DFT results

Task: estimate the DFT-PBEsol result for the (010) facet of Rb2TiF5 (space group No. 71) (15.8 Å film).
Answer: work function 3.02 eV

Q: What does HISS+SOC give for a (010) thin film of Sr2ScSbO6 (about 11 Å thick, with Se for the outermost O)?
A: The electron affinity is 4.95 eV.

Task: estimate the DFT-PBEsol result for IrNiCuAg4 (space group No. 8).
Answer: volume 14.6 Å³ per atom

Q: What does DFT-PBEsol give for Y2Pd6Si (space group R-3m)?
A: The formation energy is -0.91 eV per atom.

Q: What does DFT-PBEsol give for CsHg2GaTe4 (space group No. 23)?
A: The lowest optical phonon at the zone centre (negative if imaginary) is 14.19 cm⁻¹.

Task: estimate the DFT-HSE06 result for substitutional Bi on the Zn site (Bi_Zn) in zinc silicate-II (1 in 8) (remark: doubtful: it includes the strain energy of another functional's geometry).
Answer: substitution energy 4.18 eV

Q: What does DFT-r2SCAN give for a neutral Cu vacancy in SrCuAs (space group I41md) (54-atom cell)?
A: The mean outward shift of the defect site's first shell of neighbours is 0.107 Å and the largest shift of a host atom is 0.129 Å.

Task: estimate the WC result for PbCd3Se2TeS (space group No. 42) (remark: doubtful: it includes the strain energy of another functional's geometry).
Answer: formation energy -0.43 eV per atom

Q: What does WC give for the (010) surface of CoCu3 (space group C2/m) (3.7 Å film) (remark: doubtful: it includes the strain energy of another functional's geometry)?
A: The surface energy is 2.51 J/m².

Q: What does PET-OMat-S (machine-learned potential) give for a neutral vanadium antisite on the Au site in Ag2AuVS4 (space group No. 121) (32-atom cell, from the pure elements)?
A: The formation energy is -1.07 eV.

Task: estimate the rVV10 result for TaW3S4Se4 (space group No. 44).
Answer: density of states within about 0.4 eV of the Fermi level 0.310 states/eV per atom

Task: estimate the DFT-r2SCAN result for the (001) facet of Pd6CuAl2 (space group No. 69) (6.1 Å film).
Answer: surface energy 1.69 J/m²

Task: estimate the DFT-PBEsol result for the (100) facet of Pd2Cu2InSn (space group No. 107) (5.6 Å film).
Answer: surface energy 1.24 J/m²

Q: What does DFT-r2SCAN give for substitutional Nb on the Sc site (Nb_Sc) (7-fold site) in Sc4Ir3 (space group No. 166) (1 in 16)?
A: The substitution energy is 0.73 eV.

Q: What does r2SCAN+rVV10 give for neutral interstitial Si (Si_i) in Ge9Si5 (space group No. 8) (42-atom cell, Si-rich) (remark: doubtful: it includes the strain energy of another functional's geometry)?
A: The formation energy is 4.43 eV.

Q: What does DFT-PBEsol give for MoRu5 (space group No. 38)?
A: The density of states within about 0.4 eV of the Fermi level is 0.857 states/eV per atom.